Simulation summary

Crystal & System & Method & e²qQ/h for ¹¹B [MHz] & Asymmetry of the EFG tensor & Site spin magnetisation (Voronoi-cell integration) [electrons] & s contribution to the site's PAW-sphere spin magnetisation [electrons] & Spin-up minus spin-down p occupation in the atom's PAW sphere [electrons] \\
\hline
hexagonal BN & Mg_B–C_N complex, at the measured lattice, charge +1, spin 1/2, about Cs symmetry, nucleus: B with 3 N at 1.44 Å, 1.44 Å from the atom with the most spin, mean of 2 alike & HSE06 & 3.72 & 0.10 & 0.006 & -0.001 & 0.001 \\